Simulation summary

RPBE//rev-vdW-DF2 run on surface step CHNH(ads) → CH(ads) + NH(ads) on Al/Ni-terminated NiAl(110) with a preadsorbed Al(CH3) coverage of 5.3 nm⁻², supercell area of 0.94 nm² (remark: not checked against measurements; an adsorbed state may be short-lived) finished: reaction energy (each species adsorbed separately) = 0.03 eV